Calculated properties

[r2SCAN+U+rVV10] TiVBr6 [P-31m]: conduction-band effective mass parallel to the ab plane = 31 m₀, effective electron mass in the c direction = 0.73 m₀
[r2SCAN+rVV10] Sn2InBiTe5 [Cmc2_1]: effective electron mass in the c direction = 0.16 m₀, effective electron mass in the a direction = 0.44 m₀, me*[010] = 7.1 m₀
[DFT (r2SCAN)] LaSbO4 [C2/c]: me* (3° from [001]) = 0.40 m₀, me*[010] = 0.54 m₀, me* at 3° from the (100) plane normal = 0.55 m₀
[r2SCAN+rVV10] SrBiCuSe3 [P21/m]: me*[010] = 0.15 m₀, effective electron mass in the a direction = 0.44 m₀, me* (⊥ ab) = 12 m₀
[DFT (r2SCAN)] AgV2F11 [I4/mcm]: conduction-band effective mass parallel to the ab plane = 33 m₀, effective electron mass in the c direction = 39 m₀
[DFT (r2SCAN)] LuLaO3 [R-3]: conduction-band effective mass parallel to the ab plane = 0.98 m₀, effective electron mass in the c direction = 0.44 m₀
[r2SCAN+rVV10] OsCsHBr6 [P-1]: electron effective mass along an axis tilted 4 degrees from [10−1] = 3.6 m₀, me* at 5° from the (010) plane normal = 10 m₀, electron effective mass along an axis tilted 5 degrees from [101] = 18 m₀
[DFT (r2SCAN)] KCuZrS3 [Cmcm]: effective electron mass in the a direction = 0.32 m₀, effective electron mass in the c direction = 7.3 m₀, me*[010] = 14 m₀
[r2SCAN+U] YBiFe6B8O24 [P2]: effective electron mass in the c direction = 21 m₀
[r2SCAN+rVV10] PHSF2 [P2_1/c]: me*[010] = 0.47 m₀, me* (4° from [001]) = 1.3 m₀, me* at 4° from the (100) plane normal = 8.5 m₀
[r2SCAN+rVV10] C6H19N4O7P [P21]: me*[010] = 5.8 m₀, electron effective mass along a direction 7° from [100] = 15 m₀
[r2SCAN+rVV10] AmZnCl4 [I4_1/a]: conduction-band effective mass parallel to the ab plane = 0.37 m₀, effective electron mass in the c direction = 0.44 m₀